[WC] CsICl6 (space group R-3m, rhombohedral) (remark: doubtful): average electron effective mass = 0.98 mₑ
[DFT-HSE06] BiAlO3 (space group Pcca, orthorhombic), (001) slab, t_film = 4.9 Å: surface energy per unit area = 1.02 J m⁻²
[SevenNet-0 (machine-learned potential)] Co5InAl4 (space group P4/mmm, tetragonal), (110) slab, t_film = 4.0 Å: surface energy per unit area = 1.93 J m⁻²
[DFT-r2SCAN] PdAu2Sn2Sb2 (space group C2/m, monoclinic), (110) slab, t_film = 3.9 Å: surface energy per unit area = 0.61 J m⁻²
[Stillinger-Weber (force field)] Cd2ZnSeTe2 (space group Cmc21): bulk modulus K = 53 GPa
[HISS] Ti5WGe2Si2 (space group Cmmm, orthorhombic), (010) slab, t_film = 4.4 Å (remark: doubtful): E_vac − EF = 3.80 eV
[HISS] LaRhNiGa2 (space group P4/nmm), (100) surface, 8.5 Å film: computed energy band gap = 0.00 eV
[DFT-HSE06] Ir2Si (space group Fm-3m, cubic): average DOS within approximately ±0.4 eV of the Fermi level = 0.610 states/eV per atom
[SOGGA11] Nb2AlC MAX phase (space group P63/mmc), S substituting for C, 1 in 8 (remark: doubtful: it includes the strain energy of another functional's geometry): substitutional energy = 1.51 eV
[DFT-r2SCAN] Fr2PdSb (space group Amm2, orthorhombic): average volume per atom = 43.7 Å³ per atom
[vdW-DF-C09] Ca4Tl4S4BrCl3 (space group R3m) (remark: doubtful: it includes the strain energy of another functional's geometry): formation energy = -1.82 eV atom⁻¹
[DFT-PBEsol] Ti2Ag (space group I4/mmm, tetragonal), (101) slab, t_film = 14.1 Å: computed energy band gap = 0.00 eV
[PBEsol+U] PdNiF6 (space group R-3, rhombohedral), (11-20) slab, t_film = 12.3 Å: valence band maximum below the vacuum level = 7.79 eV
[DFT-r2SCAN] Ga6AlAs4Sb3 (space group P1), neutral Ga-on-As antisite (site 3 of 4), 28-atom cell, from the pure elements (remark: doubtful): formation energy = 1.89 eV
[HISS] BaCo2N2, (101) film, thickness t ≈ 8 Å (ordered-cell indices), Cu substitution at the outermost Co sites: maximum local spin moment = 1.877 Bohr magnetons
[DFT-r2SCAN] ScRuIn (space group P-62m), (10-10) surface, 10.9 Å film: E_vac − EF = 4.23 eV
[DFT (LDA)] Ti6CuTeSe (space group P-6): average DOS within approximately ±0.4 eV of the Fermi level = 0.898 states/eV per atom
[DFT-HSE06] MnRh6Al5 (space group Cmmm), (010) surface, 6.3 Å film (remark: doubtful: it includes the strain energy of another functional's geometry): surface energy per unit area = 2.27 J m⁻²
[DFT-r2SCAN] TaMo2 (space group P-3m1), neutral Mo vacancy (next to 8 Mo), 36-atom cell: average DOS within approximately ±0.4 eV of the Fermi level = 0.628 states/eV per atom
[DFT-PBEsol] LiAl2Pt3Pd6 (space group C2/m, monoclinic): bulk modulus K = 193 GPa
[DFT-PBEsol] PuPt2 (space group Fd-3m), Zn substituting for Pt, 1 in 16: average DOS within approximately ±0.4 eV of the Fermi level = 2.129 states/eV per atom, spin polarisation near the Fermi level = 82.92 %, net μ_spin per cell = 42.25 Bohr magnetons, maximum local spin moment = 5.029 Bohr magnetons
[HSE06+D3(BJ)] H2VO3 (space group C2/c, monoclinic), vanadium-site tantalum, doped with 12.5% tantalum (remark: doubtful): computed largest energy gap near the Fermi level = 1.765 eV
[HSE06+D3] SbAsTe3 (space group Pnma, orthorhombic), sheet, 3L: computed energy band gap = 0.93 eV
[DFT-HSE06] Cr2Mn (space group P-3m1, trigonal), (10-11) slab, t_film = 9.9 Å (remark: doubtful: it includes the strain energy of another functional's geometry): surface energy per unit area = 3.89 J m⁻²